Computed values

Compound & Case & Method & Remark & Decimal logarithm of the thickness-weighted surface mass diffusivity δD in cm³/s at 100 °C, [1̄10] direction, in the stoichiometric crystal & Decimal logarithm of the thickness-weighted surface mass diffusivity δD in cm³/s at 300 °C, [1̄10] direction, in the stoichiometric crystal & Decimal logarithm of the thickness-weighted surface mass diffusivity δD in cm³/s at 400 °C, [1̄10] direction, in the stoichiometric crystal \\
\hline
the W adatom on Si/W-terminated C11b WSi2(110) & ideal cut & PBEsol + transition-state theory with r2SCAN vibrations & the same calculation in r2SCAN missed its lab check on pure metals' adatoms; its lowest form is W on Si's site plus Si adatom; this ideal face wouldn't be stable in equilibrium; may not be converged with the cell's size & -64.9 & -45.6 & -40.2 \\